First-principles data

| Formula | System | Functional | Remark | Result |
|---|---|---|---|---|
| an isolated pair of neutral Ca and Lu atoms | lowest electronic state found, relative to the separate atoms | scalar-relativistic Hartree-Fock | not checked against measurements | interaction energy (1.3 Å apart) 48.26 eV; interaction energy (1.4 Å apart) 34.54 eV; interaction energy (1.5 Å apart) 25.03 eV; interaction energy (1.6 Å apart) 18.16 eV; interaction energy (1.8 Å apart) 9.870 eV; interaction energy (2 Å apart) 5.611 eV |
| two-atom system of uncharged O and V in free space | most stable electronic state found, E = 0 for the dissociated atoms | scalar-relativistic ωB97M-V | not checked against measurements | interaction energy (0.125 Å apart) 9193.7 eV; interaction energy (0.15 Å apart) 6716.6 eV; interaction energy (0.2 Å apart) 3870.9 eV; interaction energy (0.25 Å apart) 2401.3 eV; interaction energy (0.3 Å apart) 1587.1 eV; interaction energy (0.35 Å apart) 1107.3 eV |
| an isolated pair of neutral Cu and Ba atoms | lowest electronic state found, relative to the separate atoms | scalar-relativistic PBE0 | not checked against measurements | interaction energy (2.2 Å apart) -0.149 eV; interaction energy (2.4 Å apart) -0.964 eV |
| two-atom system of uncharged Ni and Hf in free space | most stable electronic state found, E = 0 for the dissociated atoms | scalar-relativistic ωB97M-V | not checked against measurements; lacks spin-orbit coupling, which matters here | interaction energy (1.6 Å apart) 4.015 eV; interaction energy (1.8 Å apart) 0.076 eV; interaction energy (2 Å apart) -1.209 eV |
| two-atom system of uncharged Ba and Bi in free space | most stable electronic state found, E = 0 for the dissociated atoms | scalar-relativistic r2SCAN | not checked against measurements | interaction energy (0.4 Å apart) 9635.2 eV; interaction energy (0.45 Å apart) 6797.2 eV; interaction energy (0.5 Å apart) 4950.1 eV; interaction energy (0.6 Å apart) 2743.4 eV; interaction energy (0.7 Å apart) 1601.6 eV; interaction energy (0.8 Å apart) 989.0 eV |
| two-atom system of uncharged La and Au in free space | most stable electronic state found, E = 0 for the dissociated atoms | scalar-relativistic CCSD(T) | not checked against measurements | interaction energy (0.45 Å apart) 6501.2 eV; interaction energy (0.5 Å apart) 4705.9 eV; interaction energy (0.6 Å apart) 2608.6 eV; interaction energy (0.7 Å apart) 1501.2 eV; interaction energy (0.8 Å apart) 907.3 eV; interaction energy (0.9 Å apart) 560.8 eV |
| two-atom system of uncharged C and Nb in free space | most stable electronic state found, E = 0 for the dissociated atoms | scalar-relativistic PBE0 | not checked against measurements | interaction energy (0.9 Å apart) 59.35 eV; interaction energy (1 Å apart) 32.47 eV; interaction energy (1.1 Å apart) 16.10 eV; interaction energy (1.2 Å apart) 6.450 eV; interaction energy (1.3 Å apart) 0.788 eV; interaction energy (1.4 Å apart) -2.456 eV |
| two-atom system of uncharged Rb and La in free space | most stable electronic state found, E = 0 for the dissociated atoms | scalar-relativistic ωB97M-V | not checked against measurements | interaction energy (1.4 Å apart) 63.94 eV; interaction energy (1.5 Å apart) 45.28 eV; interaction energy (1.6 Å apart) 32.39 eV; interaction energy (1.8 Å apart) 16.93 eV; interaction energy (2 Å apart) 8.679 eV; interaction energy (2.2 Å apart) 4.219 eV |